First-principles data

In4Se3S (P3m1) (P3m1 order with 0% unlike pairs) was studied in PBE+D3 (remark: doubtful: it includes the strain energy of another functional's geometry), where its relative energy taking the P3m1 atomic ordering with 17% unlike-species pairs as zero equals -0.087 meV per atom.